First-principles data

WP (P6_3/mmc) by DFT-PBE => energy of formation -0.34 eV per atom